First-principles data

## gaseous InF3(CO)⁻, doublet, in loosely held pieces, anion of: carbonyltrifluoroindium
ωB97X-D3(BJ) results
shortest In-F distance: 2.022 Å
In-C distance: 3.579 Å